r2SCAN meta-GGA gives Sc3InN4 [No. 47] (+1.2% biaxial strain in the (010) plane) a longest Sc bond length in the first coordination shell of 2.309 angstrom and an ε⊥ (normal to the (010) plane) of -0.823 %. r2SCAN meta-GGA gives CsPt2Se3 [No. 166] a ΔHf of -0.8 eV per atom. DFT-LDA gives InGa2AlP4 [No. 8] (remark: doubtful: it includes the strain energy of another functional's geometry) a ΔHf of -0.4 eV per atom. In the lab, WMoC2 (hexagonal, P-6m2) shows a band gap of 0 eV (a metal, no gap). r2SCAN meta-GGA gives WMoC2 [Pmm2] a calculated energy band gap of 0.0 eV. r2SCAN-L gives Hf3Se2 [I4/mmm] (+1.5% uniaxial strain along [110], other dimensions held) an electronic DOS in a window of about ±0.2 eV centered on the Fermi energy of 0.314 states/eV per atom. HSE06 hybrid DFT gives Rh2Ni3 [No. 71] (-0.5% biaxial strain in the (100) plane) a calculated energy band gap of 0.0 eV. r2SCAN+D3(BJ) gives In4AlSb5 [No. 44] a ΔHf of -0.2 eV per atom. LC-ωPBE predicts that Ga2BP3 [Cmc21] (+0.75% uniaxial strain along [010]) has a calculated energy band gap of 6.1 eV. PET-OMAD-S+D3(BJ) (machine-learned potential) gives Al3P2As [No. 119] (remark: without LO-TO splitting) a highest-frequency Γ mode without LO–TO splitting of 443 1/cm. HSE06 hybrid DFT predicts that MoPt2 [No. 71] (-1.5% uniaxial strain along [100]) has an electronic DOS in a window of about ±0.2 eV centered on the Fermi energy of 0.478 states/eV per atom, a mean magnitude of the group velocity on the Fermi surface of 6.649 10⁵ m/s, an E(ε) − E(0) of 4.528 meV atom⁻¹ and a longitudinal stress in uniaxial tension (+) or compression (−) of -6.883 GPa. GGA-PBEsol gives Cu2ZnPbS4 [No. 121] a C33 of 91.69 GPa, a C44 of 34.06 GPa, an isotropic Poisson ratio (VRH) of 0.348, an isotropic aggregate VP of 4.411 km s⁻¹, a polycrystalline transverse sound velocity of 2.127 km s⁻¹ and a ΘD (elastic) of 261.5 K. GGA-PBEsol predicts that NaMgBN2 [No. 119] has a mean atomic volume of 15 A^3/atom.